Simulation summary

dysprosium scandium molybdenum oxide (Dy₇ScMo₆O₃₀) (space group R3̄), no spin by r2SCAN+U → G-modulus 62.5 GPa, Young's modulus (Y) 165 GPa
wurtzite BeS by r2SCAN → G-modulus 69 GPa, Young's modulus (Y) 167 GPa